Calculated properties

- gallium aluminum antimonide Ga4AlSb5 (I-4m2), (100) facet, 8.7 Å thick: HSE06 calculated smallest direct gap 1.133 eV; vs measured: Al0.2Ga0.8Sb (alloy, F-43m): band gap = 0.94 eV (300 K, cast ingot, p-type 8.6e17 to 2.8e18 cm-3, optical)
- magnesium cadmium selenide MgCd2Se3 (P-3m1), (10-10) facet, 10.3 Å thick: HSE06 calculated smallest direct gap 1.244 eV
- cesium silver tin chloride CsAgSnCl6 (P312), (11-20) facet, 13.6 Å thick: HSE06 calculated smallest direct gap 3.063 eV
- lutetium bismuth oxide LuBiO4 (P2/c), (001) facet, 8.1 Å thick: HSE06 calculated smallest direct gap 2.473 eV